SiHMe3 adsorbed on fluorinated α-Al2O3(0001), with 15.3 bridging F per nm², molecularly adsorbed at 0.73 per nm² by r2SCAN+rVV10 → shortest nonbonded distance from adsorbate H to surface Al 3.17 Å